Formula	Symmetry	Case	Functional	HSE06 bandgap (50% HF exchange) [eV]
TaLi4O5	I4/m, #87	share: 50	HSE06 with 50% exact exchange	0.00